Simulation summary

| compound | symmetry | system | functional | remark | result | observed |
|---|---|---|---|---|---|---|
| ordered Ga0.5Al0.5As0.5Sb0.5(010) slab | Pmm2 | t_film = 14.6 Å | GGA-PBEsol | - | ionization potential 4.7 eV | - |
| scheelite CaWO4 | - | Mn_W center, doped with 12.5% manganese | HSE | - | calculated largest energy gap near the Fermi level 2.254 eV; calculated energy gap between occupied and unoccupied states 2.254 eV; cell spin magnetic moment 1 μ_B; largest atomic spin magnetic moment 0.879 μ_B | - |
| N11 P1 Sr8 Ta4 | C2 | - | HSE12s | - | calculated largest energy gap near the Fermi level 3.002 eV; calculated energy gap between occupied and unoccupied states 3.002 eV | - |
| Hg1 S2 Tl4 | P-1 | - | MS-PBEl | doubtful | electron effective mass 0.22 mₑ | - |
| Ag3Cu2 | P4mm | Pd substituting for Cu (site 4 of 4), 1 in 16 | GGA-PBEsol | - | energy of substitution -0.5 eV | - |
| Ni6Zn2C | P4/mmm | neutral Ni vacancy (12-fold site), 36-atom cell | r²SCAN | doubtful: the average over energy may be far from the value at the Fermi level itself, and can even change the other way | mean density of states in a window of roughly ±0.4 eV centred on EF 0.611 states/eV per atom | - |
| Ca1 Ir2 Nb1 Ti1 | I-4m2 | Sc_Ca center, 1 of 5 replaced | r2SCAN+SOC | - | mean density of states in a window of roughly ±0.4 eV centred on EF 0.599 states/eV per atom | - |
| Au4 Ti1 Zn3 | P4/mmm | - | v2-sregTM | - | mean density of states in a window of roughly ±0.4 eV centred on EF 0.486 states/eV per atom | - |
| Pd(0001) slab | R-3m | t_film = 6.8 Å | r²SCAN | - | surface energy per unit area 1.5 J/m^2 | Pd (fcc, Fm-3m): mean surface energy 2.1 J/m² |
| In1 La1 Ni1(10-10) slab | P-62m | t_film = 12.8 Å | r²SCAN | - | mean density of states in a window of roughly ±0.2 eV centred on EF 0.806 states/eV per atom | - |
| C3 N3 Ti4 V2 | P3m1 | neutral C_N center (site 2 of 3), 48 atoms per supercell, pure elements as reference | HSE | doubtful: it includes the strain energy of another functional's geometry | formation energy 1.3 eV | - |
| C8 Hf3 Ta3 W2 | P2/m | - | rev-vdW-DF2 | - | mean density of states in a window of roughly ±0.4 eV centred on EF 0.305 states/eV per atom | - |
| P3 W2(001) slab | C2/m | t_film = 7.6 Å | EV93 | - | work function Φ 4.2 eV | - |
| Ga1 O1 Zr6 | R-3 | - | BEEF-vdW | - | volume 20 Å³/atom | - |
| RuSbP | Pmn21 | (010) surface, 11.1 Å film | r²SCAN | - | work function Φ 4.4 eV | - |
| Mo7Cr | R-3m | Cu substituting for Cr, 1 in 4 | r²SCAN | - | a-axis length 8.817 Å; unit cell dimension c 10.82 Å; average distance from the impurity site to the 8 nearest atoms 2.733 Å; relative change in volume per atom 0.109 % | - |